compound	system	theory	remark	result
amorphous InGaZnO_x (In/Ga/Zn molar ratio 4/2/3)	O atom (neighbours Ga at 1.89 Å (which has 4 O), Zn at 1.98 Å (4 O), Zn at 2.01 Å (4 O), Zn at 2.03 Å (5 O)), defect-free, quenched sample 2, 1 eV broadening, energy scale calibrated to ZnO's measured peak	LAK with a full core hole on r2SCAN geometries	not checked against measurements; a learned potential made the glass	peak cross-section of the O K-edge absorption (the only peak) 1.04 Mb
amorphous InGaZnO4 (cooled at 3 K/ps)	O atom (neighbours Ga at 1.83 Å (which has 4 O), Ga at 1.93 Å (5 O), Zn at 2.04 Å (4 O)), defect-free, quenched sample 4, 1 eV broadening, energy scale calibrated to ZnO's measured peak	r2SCAN with a full core hole	not checked against measurements; a learned potential made the glass	peak cross-section of the O K-edge absorption (1st of 4 peaks) 1.17 Mb; peak cross-section of the O K-edge absorption (2nd of 4 peaks) 0.87 Mb; peak cross-section of the O K-edge absorption (3rd of 4 peaks) 0.87 Mb; peak cross-section of the O K-edge absorption (4th of 4 peaks) 0.38 Mb
amorphous InGaZnO_x (In/Ga/Zn molar ratio 3/1/2)	mean spectrum of 32 random O atoms, defect-free, 1 eV broadening, energy scale calibrated to ZnO's measured peak	r2SCAN with a full core hole	not checked against measurements; a learned potential made the glass	peak cross-section of the O K-edge absorption (1st of 2 peaks) 0.89 Mb; peak cross-section of the O K-edge absorption (2nd of 2 peaks) 0.76 Mb
Ga$_{2}$O$_{3}$ in the amorphous phase	O atom (neighbours Ga at 1.82 Å (which has 4 O), Ga at 1.89 Å (4 O), Ga at 2.11 Å (5 O); 2.31 Å from the defect) at an O vacancy (charge +2; the missing O was bonded to 4 Ga; nearest metals Ga at 2.1 Å, Ga at 2.2 Å, Ga at 2.3 Å, Ga at 2.4 Å and Ga at 3.3 Å), 1 eV broadening, energy scale calibrated to ZnO's measured peak	r2SCAN with a full core hole	not checked against measurements; a learned potential made the glass	peak cross-section of the O K-edge absorption (1st of 3 peaks) 1.33 Mb; peak cross-section of the O K-edge absorption (2nd of 3 peaks) 0.88 Mb; peak cross-section of the O K-edge absorption (3rd of 3 peaks) 0.37 Mb
amorphous InGaZnO_x (In/Ga/Zn molar ratio 10/1/1)	mean spectrum of 8 random O atoms, defect-free, quenched sample 2, 1 eV broadening, energy scale calibrated to ZnO's measured peak	r2SCAN with half a core hole	not checked against measurements; a learned potential made the glass	peak cross-section of the O K-edge absorption (1st of 2 peaks) 1.00 Mb; peak cross-section of the O K-edge absorption (2nd of 2 peaks) 0.90 Mb